γ''-NbNi3 [I4/mmm] (+1% uniaxial strain along [110]) was studied in LDA, where its DOS within ~0.2 eV of EF equals 0.412 states/eV per atom, its mean Fermi speed equals 4.111 10⁵ m/s, its E_strained − E_unstrained equals 1.071 meV per atom and its applied uniaxial stress (σ > 0 for tension) equals 2.789 GPa.

Within PBEsol+SOC, tetragonal Al₃Co₄Mo [P4/mmm, No. 123] is found to have a DOS within ~0.2 eV of EF of 0.472 states/eV per atom, a max. atomic spin moment ms of 0.750 μ_B and a largest single-atom μ_orb (magnitude) of 0.021 μ_B.

Pb2GeSi7 [R3m] (on the lattice of Sn2GeSi7) was studied in SCAN+rVV10, where its DOS within ~0.2 eV of EF equals 0.093 states/eV per atom.

tetragonal GaNi₂Zn [P4/mmm, No. 123] was studied in HSE06, where its DOS within ~0.2 eV of EF equals 0.422 states/eV per atom, its mean Fermi speed equals 5.899 10⁵ m/s, its GH equals 58.11 GPa, its Young's modulus (Voigt–Reuss–Hill average) equals 155.7 GPa, its elastic tensor component C11 equals 244.9 GPa and its elastic tensor component C12 equals 93.07 GPa.

tetragonal AgV [P4/nmm, No. 129] (at p = 16 GPa) was studied in PBEsol, where its DOS within ~0.2 eV of EF equals 0.962 states/eV per atom and its mean Fermi speed equals 3.162 10⁵ m/s.

Within HSE12s, tetragonal Ga₃PtMg [I4mm, No. 107] is found to have a DOS within ~0.2 eV of EF of 0.262 states/eV per atom.

hexagonal GaW₂C [P6₃/mmc, No. 194] (at p = 6 GPa) was studied in HSE12, where its DOS within ~0.2 eV of EF equals 0.366 states/eV per atom.

Within revTPSS, CoB [P63/mmc] (on the lattice of PtB) is found to have a DOS within ~0.2 eV of EF of 0.578 states/eV per atom, a mean Fermi speed of 1.303 10⁵ m/s and a max. atomic spin moment ms of 0.000 μ_B.